We ran rev-vdW-DF2 on tetragonal KRb3Sr4Bi3As (space group I4mm) (remark: doubtful: it includes the strain energy of another functional's geometry) and found that its alloy formation enthalpy from the I4mm parent compounds KRb3Sr4Bi4 and KRb3Sr4As4 is 8.124 meV atom⁻¹.